| formula | system | theory | remark | energy relative to AbC AbbA stacking [meV per unit cell] | van der Waals gap (distance between facing atomic planes) [Å] | electrostatic potential offset between vacuum plateaus (top minus bottom) [mV] |
|---|---|---|---|---|---|---|
| bilayer of GaSe-type Ga2SSe (Se-Ga-Ga-S from the bottom) on PtSe2 in AbC CaaC stacking | stacking listed bottom to top, anions in uppercase, layers strained to a common in-plane lattice constant | DFT (LDA) | not checked against measurements | 67.88 | 3.732 | -131.8 |